First-principles data

We ran PBE0-D3(BJ)/SMD//B3LYP-D4 with no outer waters on the aqueous conversion of [Y(C4H4O6)(H2O)5]⁺ (dodecahedral, singlet, ligand bound by 1 alcohol OH and 2 carboxyl O, protonated at alcohol O and coordinated alcohol O) to [Y(C4H4O6)(H2O)4]⁺ (capped trigonal prismatic, singlet, ligand bound by 1 alcohol OH and 2 carboxyl O, protonated at alcohol O and coordinated alcohol O) (balanced by liquid water; ligand, in any protonation state: L-tartrate) (remark: not checked against measurements) and found that its standard Gibbs energy difference (products − reactants) at 25 °C is 4.7 kJ/mol.
When the aqueous conversion of [In(C3H5NO2S)(H2O)4]⁺ (distorted octahedral, singlet, ligand bound by 1 amine N and 1 thiol S) to [In(C3H5NO2S)(H2O)5]⁺ (pentagonal bipyramidal, singlet, ligand bound by 1 amine N and 1 thiol S) (balanced by liquid water; ligand, in any protonation state: L-cysteinate) is calculated with ωB97M-V/SMD//B3LYP-D4 with no outer waters (remark: not checked against measurements), the standard Gibbs energy difference (products − reactants) at 25 °C is 24.9 kJ/mol.
When the aqueous conversion of [Ga(NH3)3(H2O)3]³⁺ (octahedral, singlet) to [Ga(NH3)3(H2O)2]³⁺ (trigonal bipyramidal, singlet) (balanced with H2O(l)) is calculated with ωB97M-V/SMD//B3LYP-D4 with no outer waters (remark: not checked against measurements), the standard Gibbs energy difference (products − reactants) at 25 °C is 17.2 kJ/mol.
We ran ωB97M-V/SMD//B3LYP-D4 with no outer waters on the aqueous conversion of [Fe(C2H4O7P2)(H2O)4]²⁻ (octahedral, quintet, ligand bound by 2 phosphoryl O, protonated at alcohol O) to [Fe(C2H5O7P2)(OH)(H2O)]²⁻ (tetrahedral, quintet, ligand bound by 2 phosphoryl O, protonated at alcohol O and phosphoryl O) (balanced by liquid water; ligand, in any protonation state: 1-hydroxyethane-1,1-diphosphonate) (remark: not checked against measurements) and found that its standard Gibbs energy difference (products − reactants) at 25 °C is 5.5 kJ/mol.
We ran ωB97M-V/SMD//B3LYP-D4 with 12 explicit outer waters and a learned potential's vibrations on the aqueous conversion of [WO2(O2)(OH)]⁻ (trigonal bipyramidal, singlet, ligand bound by 2 O) to [WO2(O2)(OH)(H2O)]⁻ (octahedral, singlet, ligand bound by 2 O) (balanced by liquid water; ligand, in any protonation state: peroxide) (remark: not checked against measurements; unsure by about 10 kJ/mol) and found that its standard Gibbs energy difference (products − reactants) at 25 °C is 11.0 kJ/mol.
When the aqueous conversion of [MoO2Cl2(OH)(H2O)]⁻ (distorted octahedral, singlet) to [MoO2Cl2(OH)]⁻ (square pyramidal, singlet) (balanced with H2O(l)) is calculated with ωB97M-V/SMD//B3LYP-D4 with no outer waters (remark: not checked against measurements), the standard Gibbs energy difference (products − reactants) at 25 °C is 1.3 kJ/mol.
When the aqueous conversion of [Cu(C3H2O4)(OH)]²⁻ (T-shaped, singlet, ligand bound by 2 carboxyl O) to [Cu(C3H2O4)(OH)]²⁻ (linear, singlet, ligand bound by 1 carboxyl O) (ligand, in any protonation state: malonate) is calculated with PBE0-D3(BJ)/SMD//B3LYP-D4 with no outer waters (remark: not checked against measurements), the standard Gibbs energy difference (products − reactants) at 25 °C is -10.6 kJ/mol.
We ran ωB97M-V/SMD//B3LYP-D4 with 12 explicit outer waters and a learned potential's vibrations on the aqueous conversion of [Ti(C6H6NO6)(OH)(H2O)] (octahedral, singlet, ligand bound by 1 amine N and 3 carboxyl O) to [Ti(C6H7NO6)(OH)2] (octahedral, singlet, ligand bound by 1 amine N and 3 carboxyl O, protonated at carboxyl O) (balanced by liquid water; ligand, in any protonation state: nitrilotriacetate) (remark: not checked against measurements; unsure by about 10 kJ/mol) and found that its standard Gibbs energy difference (products − reactants) at 25 °C is 11.0 kJ/mol.
When the aqueous conversion of [In(C2H7NO)(OH)(H2O)3]²⁺ (octahedral, singlet, ligand bound by 1 alcohol OH and 1 amine N, protonated at coordinated alcohol O) to [In(C2H8NO)(OH)2(H2O)3]²⁺ (octahedral, singlet, ligand bound by 1 alcohol OH, protonated at amine N and coordinated alcohol O) (balanced by liquid water; ligand, in any protonation state: ethanolamine) is calculated with ωB97M-V/SMD//B3LYP-D4 with 12 explicit outer waters and a learned potential's vibrations (remark: not checked against measurements; unsure by about 10 kJ/mol; a species may have a lower form), the standard Gibbs energy difference (products − reactants) at 25 °C is 2.0 kJ/mol.
When the aqueous conversion of [Cu(C3H4N2)(H2O)2]⁺ (distorted T-shaped, singlet, ligand bound by 1 ring N, protonated at ring N) to [Cu(C3H4N2)(H2O)]⁺ (linear, singlet, ligand bound by 1 ring N, protonated at ring N) (balanced by liquid water; ligand, in any protonation state: imidazole) is calculated with PBE0-D3(BJ)/SMD//B3LYP-D4 with no outer waters (remark: not checked against measurements), the standard Gibbs energy difference (products − reactants) at 25 °C is -5.2 kJ/mol.
When the aqueous conversion of [Hf(C6H5O2)(OH)(H2O)5]²⁺ (dodecahedral, singlet, ligand bound by 1 phenolic O and 1 phenolic OH, protonated at coordinated phenolic O) to [Hf(C6H4O2)(H2O)6]²⁺ (dodecahedral, singlet, ligand bound by 2 phenolic O) (balanced by liquid water; ligand, in any protonation state: catecholate) is calculated with r2SCAN-D4/SMD//B3LYP-D4 with no outer waters (remark: not checked against measurements), the standard Gibbs energy difference (products − reactants) at 25 °C is -13.7 kJ/mol.
We ran ωB97M-V/SMD//B3LYP-D4 with 12 explicit outer waters and a learned potential's vibrations on the aqueous conversion of [Ba(HO2)(OH)(H2O)5] (capped octahedral, singlet, ligand bound by 1 O, protonated at O) to [Ba(HO2)(OH)(H2O)7] (capped square antiprismatic, singlet, ligand bound by 1 O, protonated at O) (balanced by liquid water; ligand, in any protonation state: peroxide) (remark: not checked against measurements; unsure by about 10 kJ/mol) and found that its standard Gibbs energy difference (products − reactants) at 25 °C is 14.0 kJ/mol.
When the aqueous conversion of [Cu(C4H5NO4)(H2O)]⁻ (distorted T-shaped, singlet, ligand bound by 1 amine N and 1 carboxyl O) to [Cu(C4H5NO4)]⁻ (T-shaped, singlet, ligand bound by 1 amine N and 2 carboxyl O) (balanced by liquid water; ligand, in any protonation state: iminodiacetate) is calculated with ωB97M-V/SMD//B3LYP-D4 with no outer waters (remark: not checked against measurements), the standard Gibbs energy difference (products − reactants) at 25 °C is -1.8 kJ/mol.
When the transformation of the singlet [SnCl₅(H₂O)]⁻ octahedron into the singlet [SnCl₅]⁻ trigonal bipyramid with water as solvent (balanced with H2O(l)) is calculated with r2SCAN-D4/SMD//B3LYP-D4 with no outer waters (remark: not checked against measurements), the standard Gibbs energy difference (products − reactants) at 25 °C is 20.2 kJ/mol.
When the aqueous conversion of [Zn(H3SiO4)2(H2O)3] (trigonal bipyramidal, singlet, ligand bound by 2 O, protonated at O ×6) to [Zn(H3SiO4)2(H2O)2] (tetrahedral, singlet, ligand bound by 2 O, protonated at O ×6) (balanced by liquid water; ligand, in any protonation state: silicate) is calculated with ωB97M-V/SMD//B3LYP-D4 with no outer waters (remark: not checked against measurements), the standard Gibbs energy difference (products − reactants) at 25 °C is 1.1 kJ/mol.
We ran PBE0-D3(BJ)/SMD//B3LYP-D4 with no outer waters on the aqueous conversion of [TaF5(H2O)2] (capped octahedral, singlet) to [TaF5(H2O)] (octahedral, singlet) (balanced with H2O(l)) (remark: not checked against measurements) and found that its standard Gibbs energy difference (products − reactants) at 25 °C is -23.8 kJ/mol.
When the aqueous conversion of [Sn(HO2)2(OH)2(H2O)2] (octahedral, singlet, ligand bound by 2 O, protonated at O ×2) to [Sn(HO2)2(OH)2(H2O)] (trigonal bipyramidal, singlet, ligand bound by 2 O, protonated at O ×2) (balanced by liquid water; ligand, in any protonation state: peroxide) is calculated with LC-ωPBE-D3(BJ)/SMD//B3LYP-D4 with no outer waters (remark: not checked against measurements), the standard Gibbs energy difference (products − reactants) at 25 °C is 13.2 kJ/mol.
When the aqueous conversion of [MoO2(C2H3O2)(C2H4O2)(OH)(H2O)] (distorted octahedral, singlet, ligand bound by 2 carboxyl O, protonated at carboxyl O) to [MoO2(C2H3O2)(C2H4O2)(OH)] (octahedral, singlet, ligand bound by 3 carboxyl O, protonated at carboxyl O) (balanced by liquid water; ligand, in any protonation state: acetate) is calculated with LC-ωPBE-D3(BJ)/SMD//B3LYP-D4 with no outer waters (remark: not checked against measurements), the standard Gibbs energy difference (products − reactants) at 25 °C is -13.8 kJ/mol.
We ran r2SCAN-D4/SMD//B3LYP-D4 with no outer waters on the aqueous conversion of [Y(H2O)8]³⁺ (square antiprismatic, singlet) to [Y(H2O)9]³⁺ (tricapped trigonal prismatic, singlet) (balanced with H2O(l)) (remark: not checked against measurements) and found that its standard Gibbs energy difference (products − reactants) at 25 °C is 11.7 kJ/mol.
We ran LC-ωPBE-D3(BJ)/SMD//B3LYP-D4 with no outer waters on the aqueous conversion of [Cu(C4H5NO4)(H2O)3] (octahedral, doublet, ligand bound by 1 amine N and 2 carboxyl O) to [Cu(C4H5NO4)(H2O)2] (square pyramidal, doublet, ligand bound by 1 amine N and 2 carboxyl O) (balanced by liquid water; ligand, in any protonation state: iminodiacetate) (remark: not checked against measurements) and found that its standard Gibbs energy difference (products − reactants) at 25 °C is -9.4 kJ/mol.
We ran LC-ωPBE-D3(BJ)/SMD//B3LYP-D4 with no outer waters on the aqueous conversion of [Ni(NO3)(OH)(H2O)4] (octahedral, triplet, ligand bound by 1 O) to [Ni(NO3)(OH)(H2O)3] (octahedral, triplet, ligand bound by 2 O) (balanced by liquid water; ligand, in any protonation state: nitrate) (remark: not checked against measurements) and found that its standard Gibbs energy difference (products − reactants) at 25 °C is -8.1 kJ/mol.
We ran LC-ωPBE-D3(BJ)/SMD//B3LYP-D4 with no outer waters on the aqueous conversion of [Zr(C2F3O2)(OH)3(H2O)2] (distorted octahedral, singlet, ligand bound by 1 carboxyl O) to [Zr(C2F3O2)(OH)3(H2O)3] (pentagonal bipyramidal, singlet, ligand bound by 1 carboxyl O) (balanced by liquid water; ligand, in any protonation state: trifluoroacetate) (remark: not checked against measurements) and found that its standard Gibbs energy difference (products − reactants) at 25 °C is 45.3 kJ/mol.
When the octahedral-to-trigonal-bipyramidal conversion [InF₂(OH)(H₂O)₃] → [InF₂(OH)(H₂O)₂] in water (both S = 0) (balanced with H2O(l)) is calculated with LC-ωPBE-D3(BJ)/SMD//B3LYP-D4 with no outer waters (remark: not checked against measurements), the standard Gibbs energy difference (products − reactants) at 25 °C is 4.4 kJ/mol.
We ran LC-ωPBE-D3(BJ)/SMD//B3LYP-D4 with no outer waters on the aqueous conversion of [TeCl2(OH)2(H2O)] (distorted square pyramidal, singlet) to [TeCl2(OH)2] (seesaw, singlet) (balanced with H2O(l)) (remark: not checked against measurements) and found that its standard Gibbs energy difference (products − reactants) at 25 °C is -7.9 kJ/mol.
We ran r2SCAN-D4/SMD//B3LYP-D4 with no outer waters on the aqueous conversion of [Hf(C6H4O2)(OH)4]²⁻ (octahedral, singlet, ligand bound by 2 phenolic O) to [Hf(C6H5O2)(OH)5]²⁻ (octahedral, singlet, ligand bound by 1 phenolic O, protonated at phenolic O) (balanced by liquid water; ligand, in any protonation state: catecholate) (remark: not checked against measurements) and found that its standard Gibbs energy difference (products − reactants) at 25 °C is 25.0 kJ/mol.
We ran LC-ωPBE-D3(BJ)/SMD//B3LYP-D4 with no outer waters on the aqueous conversion of [TiO(C2H3O2)2(H2O)2] (distorted pentagonal bipyramidal, singlet, ligand bound by 4 carboxyl O) to [Ti(C2H3O2)2(OH)2] (octahedral, singlet, ligand bound by 4 carboxyl O) (balanced by liquid water; ligand, in any protonation state: acetate) (remark: not checked against measurements) and found that its standard Gibbs energy difference (products − reactants) at 25 °C is 5.3 kJ/mol.
When the aqueous conversion of [Ta(C4H4O6)(OH)3(H2O)] (distorted octahedral, singlet, ligand bound by 1 alcohol O and 1 carboxyl O, protonated at alcohol O and carboxyl O) to [Ta(C4H4O6)(OH)3(H2O)2] (pentagonal bipyramidal, singlet, ligand bound by 1 alcohol O and 1 carboxyl O, protonated at alcohol O and carboxyl O) (balanced by liquid water; ligand, in any protonation state: L-tartrate) is calculated with LC-ωPBE-D3(BJ)/SMD//B3LYP-D4 with no outer waters (remark: not checked against measurements), the standard Gibbs energy difference (products − reactants) at 25 °C is 37.3 kJ/mol.
When the aqueous conversion of [Ga(C4H4O4)(H2O)5]⁺ (octahedral, singlet, ligand bound by 1 carboxyl O) to [Ga(C4H5O4)(OH)(H2O)3]⁺ (octahedral, singlet, ligand bound by 2 carboxyl O, protonated at carboxyl O) (balanced by liquid water; ligand, in any protonation state: succinate) is calculated with LC-ωPBE-D3(BJ)/SMD//B3LYP-D4 with no outer waters (remark: not checked against measurements), the standard Gibbs energy difference (products − reactants) at 25 °C is -9.4 kJ/mol.
We ran LC-ωPBE-D3(BJ)/SMD//B3LYP-D4 with no outer waters on the octahedral-to-trigonal-bipyramidal conversion [SnCl₂(OH)₂(H₂O)₂] → [SnCl₂(OH)₂(H₂O)] in water (both S = 0) (balanced with H2O(l)) (remark: not checked against measurements) and found that its standard Gibbs energy difference (products − reactants) at 25 °C is 5.2 kJ/mol.
We ran ωB97M-V/SMD//B3LYP-D4 with 12 explicit outer waters and a learned potential's vibrations on the aqueous conversion of [Sn(C2H4NO2)(H2O)2]⁺ (seesaw, singlet, ligand bound by 1 amine N and 1 carboxyl O) to [Sn(C2H4NO2)(H2O)3]⁺ (square pyramidal, singlet, ligand bound by 1 amine N and 1 carboxyl O) (balanced by liquid water; ligand, in any protonation state: glycinate) (remark: not checked against measurements; unsure by about 10 kJ/mol) and found that its standard Gibbs energy difference (products − reactants) at 25 °C is 2.0 kJ/mol.
We ran r2SCAN-D4/SMD//B3LYP-D4 with no outer waters on the aqueous conversion of [Ru(C6H4O2)2(H2O)2]⁻ (octahedral, doublet, ligand bound by 4 phenolic O) to [Ru(C6H4O2)2]⁻ (square planar, quartet, ligand bound by 4 phenolic O) (balanced by liquid water; ligand, in any protonation state: catecholate) (remark: not checked against measurements) and found that its standard Gibbs energy difference (products − reactants) at 25 °C is 11.0 kJ/mol.
We ran LC-ωPBE-D3(BJ)/SMD//B3LYP-D4 with no outer waters on the aqueous conversion of [WO2(C2H4O2)(OH)2(H2O)] (distorted octahedral, singlet, ligand bound by 1 carboxyl O, protonated at carboxyl O) to [WO2(C2H3O2)(OH)(H2O)] (octahedral, singlet, ligand bound by 2 carboxyl O) (balanced by liquid water; ligand, in any protonation state: acetate) (remark: not checked against measurements) and found that its standard Gibbs energy difference (products − reactants) at 25 °C is -1.3 kJ/mol.